Calculated properties

Zn2SnSe4 [I-4] / r2SCAN+D3(BJ)-ATM / m_h* (harmonic average over directions) 0.314 m_0
tetragonal HgLi2MgSb2 [No. 115] / LDA (remark: doubtful: the gap is so narrow that the bands may be inverted) / m_h* (harmonic average over directions) 0.074 m_0
HfS2BrCl [P1] / r2SCAN+D3(BJ) / m_h* (harmonic average over directions) 1.995 m_0 / highest phonon frequency at q = 0 for the cell used in the calculation 553.8 cm⁻¹ / E_mix (ref. HfS2Br2 and HfS2Cl2, both P-1) 5.015 meV atom⁻¹
orthorhombic Ag2Rb2Se4Ti [No. 21] / r2SCAN / m_h* (harmonic average over directions) 0.728 m_0
tetragonal LaO2TeY [No. 107] / r2SCAN / m_h* (harmonic average over directions) 0.500 m_0
Ba2Mg2P2O [I4/mmm] / GAM / m_h* (harmonic average over directions) 0.640 m_0 / G_H 29.23 GPa / Young's modulus (Voigt–Reuss–Hill average) 68.65 GPa / elastic stiffness c11 95.10 GPa / elastic stiffness c12 38.19 GPa
tetragonal Br5Cs2IZr [No. 107] / HLE17 / m_h* (harmonic average over directions) 1.304 m_0
triclinic O11Sc2Si3Sn [No. 1] / rVV10 (remark: doubtful) / m_h* (harmonic average over directions) 5.162 m_0